{"compound": "InGaZnO4 (amorphous)", "system": "O atom (bonded to 2 Ga and 1 Zn; 2.83 Å from the defect) at interstitial H (charge -1; as H on metal; nearest metals Zn at 1.6 Å, In at 2.1 Å, Zn at 2.8 Å, In at 3.0 Å and Ga at 3.3 Å)", "method": "HSE06 on r2SCAN geometries", "remark": "such values missed their lab check; a learned potential made the glass; usually not the lowest form at this charge", "¹⁷O quadrupolar coupling constant C_Q [MHz]": -3.61}